First-principles data

[r²SCAN] PdCu6Zn [Fm-3m]: G-modulus = 51 GPa, modulus of elasticity = 139 GPa
[r²SCAN] Ga2Al2SnO8 [C2/m]: ρ = 5.14 g/cm3, decomposition energy (negative if stable) = 21 meV/atom, cohesive energy = 5.47 eV per atom
[r²SCAN+rVV10] ordered Hg₀.₅Cd₀.₅S₂ [P2₁/c]: bulk modulus B = 67 GPa
[r²SCAN] CaLaZnNbN₄ [I-4]: bulk modulus B = 109 GPa